- hexagonal Mg2Au4ZnPb [P63/mmc]: r2SCAN density 12.17 g/cm³, energy above competing phases 42 meV/atom, cohesive energy 3.03 eV/atom, states at Fermi level 0.27 per eV per atom
- Pb2MgF6 [I4/mmm]: r2SCAN volume 13.4 Å³ per atom
- orthorhombic RbOH (rubidium hydroxide) [Cmc21]: HSE06 theoretical least direct gap 5.46 eV
- R-phase BFO: r2SCAN with spin-orbit coupling in second variation orbital moment of the most magnetic atom in r2SCAN 0.014 μB
- monoclinic Ba2CoSi2O7: PBE+U net magnetic moment 0.00 μB per atom
- Ag2SiP2 [I-42d]: HSE06 volume 18.4 Å³ per atom
- Li4GeO4 [P-43m]: r2SCANh formation energy -2.02 eV per atom
- orthorhombic TlS (thallium monosulfide) [Pnma]: r2SCAN+rVV10 density 7.39 g/cm³, cohesive energy 3.00 eV/atom [experimental value: TlS (tetragonal, I4/mcm): density 7.62 g/cm³]
- monoclinic Al(CO3)(OH)·H2O [Pc]: HSE06 theoretical band gap 7.08 eV
- orthorhombic MnO2 (manganese dioxide) [Cmmm]: r2SCAN+U bulk modulus 211 GPa [experimental value: MnO2 (pyrolusite, P42/mnm): bulk modulus 260 GPa (isothermal)]
- hexagonal NiV5N4 [P-6m2]: PBE formation energy -0.88 eV per atom
- triclinic Sr2C3ON4(CO3) [P1]: r2SCAN+rVV10 shear modulus 28 GPa, Young's modulus 75 GPa
- rhombohedral Sr2CrRuO6 [R-3], transition: Curie: PBE+U linear response Curie-Weiss temperature by linear response -864 K, magnon bandwidth by linear response 142 meV
- trigonal LiSrFeF6 [P-31c]: r2SCAN+U density 3.62 g/cm³
- Cd3V2O8 [P-1]: HSE06 theoretical band gap 4.07 eV
- monoclinic Ba4ZnS5 [C2/m]: r2SCAN net magnetic moment 0.00 μB per atom